corundum-type In₂O₃, +3% axial strain along [0001] at fixed cross-section | PBEsol | average nearest-neighbor distance 2.148 Å | shortest In nearest-neighbour distance 2.148 Å | d_max from In to its first coordination shell 2.273 Å
RuTa₂NbO₈ [Cmmm], at the lattice parameters of RuIr₂NbO₈ | PBEsol | average nearest-neighbor distance 1.950 Å | avg. NN distance at the Ta site (6 neighbors) 1.984 Å
Zr2WGe6 [C222], +1.5% shear strain between [100] and [010] | PBEsol | average nearest-neighbor distance 2.668 Å | shortest Ge nearest-neighbour distance 2.650 Å | d_max from Ge to its first coordination shell 2.961 Å
Ga2AsSb [P-4m2], on the lattice of In2AsSb | PBE | average nearest-neighbor distance 2.752 Å | avg. NN distance at the Ga site (4 neighbors) 2.779 Å
MoReS4, sheet, +0.8% biaxial strain in its plane | PBE | average nearest-neighbor distance 2.397 Å | geometric thickness (center to center of the outermost atoms) 3.223 Å | shortest Mo nearest-neighbour distance 2.405 Å | d_max from Mo to its first coordination shell 2.467 Å
Hf₃NbO₈ [I4̄2m], -1.5% axial strain along [001] at fixed cross-section | PBE | average nearest-neighbor distance 2.046 Å | shortest Nb nearest-neighbour distance 1.996 Å | d_max from Nb to its first coordination shell 1.996 Å
KNbO₃ [P4mm], +2% axial strain along [100] at fixed cross-section | PBEsol | average nearest-neighbor distance 2.106 Å | shortest K nearest-neighbour distance 2.785 Å | d_max from K to its first coordination shell 2.943 Å
ordered PbZr₀.₅Ti₀.₅O₃ [Pmm2], [100]–[001] shear strain: +1.12% | PBE | average nearest-neighbor distance 2.036 Å | shortest O nearest-neighbour distance 1.757 Å | d_max from O to its first coordination shell 2.132 Å
PbO [Pmn21], +1.5% biaxial strain in the (010) plane, other dimensions held | rev-vdW-DF2 | average nearest-neighbor distance 2.248 Å | shortest O nearest-neighbour distance 2.248 Å | d_max from O to its first coordination shell 2.390 Å
ordered HgS₀.₅Te₀.₅ [P4̄m2], at the lattice parameters of Cd₂STe | PBEsol | average nearest-neighbor distance 2.615 Å | avg. NN distance at the Hg site (4 neighbors) 2.663 Å
Sb₂STe₂, freestanding sheet, in-plane εxx = εyy = +1.2% | r2SCAN | average nearest-neighbor distance 2.687 Å | geometric thickness (center to center of the outermost atoms) 7.161 Å | shortest S nearest-neighbour distance 2.450 Å | d_max from S to its first coordination shell 2.450 Å
PdMnSb [F4̄3m], at the lattice parameters of NiMnSb | PBE | average nearest-neighbor distance 2.559 Å | avg. NN distance at the Pd site (8 neighbors) 2.559 Å
ordered LaAl₀.₅In₀.₅Ge₀.₅Si₀.₅ [Imm2], +1.5% axial strain along [100] at fixed cross-section | PBEsol | average nearest-neighbor distance 2.728 Å | shortest Al nearest-neighbour distance 2.446 Å | d_max from Al to its first coordination shell 2.453 Å
IrCu₃ [Pmm2], at the lattice parameters of IrCo₃ | PBEsol | average nearest-neighbor distance 2.497 Å | avg. NN distance at the Cu site (12 neighbors) 2.530 Å
TiSnSe4, sheet, +1.6% biaxial strain in its plane | PBEsol | average nearest-neighbor distance 2.594 Å | geometric thickness (center to center of the outermost atoms) 3.099 Å | shortest Sn nearest-neighbour distance 2.700 Å | d_max from Sn to its first coordination shell 2.755 Å
PbI₂, freestanding sheet, in-plane εxx = εyy = +1% | PBEsol | average nearest-neighbor distance 3.221 Å | geometric thickness (center to center of the outermost atoms) 3.671 Å | shortest Pb nearest-neighbour distance 3.221 Å | d_max from Pb to its first coordination shell 3.221 Å
ordered Sn₀.₅Si₀.₅SSe, freestanding sheet, in-plane εxx = εyy = +3% | r2SCAN | average nearest-neighbor distance 2.467 Å | geometric thickness (center to center of the outermost atoms) 2.849 Å | shortest Sn nearest-neighbour distance 2.604 Å | d_max from Sn to its first coordination shell 2.692 Å
cubic SrMoO₃, at the lattice parameters of BaMoO₃ | PBEsol | average nearest-neighbor distance 2.172 Å | avg. NN distance at the Sr site (12 neighbors) 2.836 Å
ordered Sc₀.₅Ga₀.₅N [Pna2₁], at the lattice parameters of ScAlN₂ | PBE | average nearest-neighbor distance 1.963 Å | avg. NN distance at the Ga site (4 neighbors) 1.947 Å
Li₂FeNiO₄ [I4̄m2], +1.6% biaxial strain parallel to (110), zero out-of-plane strain | PBEsol | average nearest-neighbor distance 1.924 Å | shortest Li nearest-neighbour distance 2.025 Å | d_max from Li to its first coordination shell 2.255 Å
FeZnPBr [Pm], +1.6% biaxial strain parallel to (100), zero out-of-plane strain | PBE | average nearest-neighbor distance 2.465 Å | shortest P nearest-neighbour distance 2.313 Å | d_max from P to its first coordination shell 2.527 Å
ordered Cd₀.₂Zn₀.₈Se [I4̄m2], +1.6% axial strain along [110] at fixed cross-section | PBE | average nearest-neighbor distance 2.521 Å | shortest Cd nearest-neighbour distance 2.672 Å | d_max from Cd to its first coordination shell 2.672 Å
epsilon1-Cu₃Ge [Pmmn], [001]–[100] shear strain: +3.6% | PBEsol | average nearest-neighbor distance 2.526 Å | shortest Ge nearest-neighbour distance 2.524 Å | d_max from Ge to its first coordination shell 2.648 Å
AlB₂N₃ [Cmc2₁], [010]–[001] shear strain: +2.4% | PBE | average nearest-neighbor distance 1.616 Å | shortest B nearest-neighbour distance 1.553 Å | d_max from B to its first coordination shell 1.652 Å
Mg2CdHg2Te5 [I-4m2], +3% biaxial strain in the (110) plane, other dimensions held | LDA | average nearest-neighbor distance 2.831 Å | shortest Hg nearest-neighbour distance 2.844 Å | d_max from Hg to its first coordination shell 2.847 Å
MoSSe, freestanding sheet | r2SCAN | average nearest-neighbor distance 2.451 Å | geometric thickness (center to center of the outermost atoms) 3.209 Å | lattice constant a 3.250 Å | avg. NN distance at the Mo site (6 neighbors) 2.470 Å
ordered AlP₀.₇₅Sb₀.₂₅ [Cm], [010]–[001] shear strain: +2.4% | r2SCAN | average nearest-neighbor distance 2.398 Å | shortest Sb nearest-neighbour distance 2.573 Å | d_max from Sb to its first coordination shell 2.630 Å
Sr₂MnCoO₆ [P4/mmm], -1.5% biaxial strain parallel to (110), zero out-of-plane strain | PBE | average nearest-neighbor distance 2.043 Å | shortest O nearest-neighbour distance 1.889 Å | d_max from O to its first coordination shell 1.940 Å
SnMoS4 [P2/m], on the lattice of SnMoSe4 | r2SCAN+rVV10 | average nearest-neighbor distance 2.472 Å | avg. NN distance at the S site (3 neighbors) 2.564 Å
Zn2ScAl3O8 [Cm], on the lattice of Zn2GaAl3O8 | PBEsol | average nearest-neighbor distance 1.882 Å | avg. NN distance at the Sc site (5 neighbors) 1.961 Å
CuGaO₂ [P6₃/mmc], at the lattice parameters of CuInO₂ | PBEsol | average nearest-neighbor distance 1.964 Å | avg. NN distance at the Ga site (6 neighbors) 2.149 Å
NbC [F-43m], +1.5% uniaxial strain along [111], other dimensions held | PBE | average nearest-neighbor distance 2.099 Å | shortest C nearest-neighbour distance 2.099 Å | d_max from C to its first coordination shell 2.109 Å